Computed values

crystal; case; method; remark; net W growth per cycle (400 °C) [atoms/nm²]
tungsten thermal ALD on W(110) with W((CH3)3CN)2(N(CH3)2)2 in the first half-cycle and SiH4 in the second; doses: 10 Pa for 2 s then 100 Pa for 10 s, with 5 s purges; a mean-field microkinetic model on optB88-vdW//rev-vdW-DF2 (worse than guessing on published processes); "this model missed its lab check; the model has no sink for the precursor's carbon, so any that stays limits growth; no growth of W, with solid Si favoured; that may be false, as this functional puts deposition too far uphill"; 0.00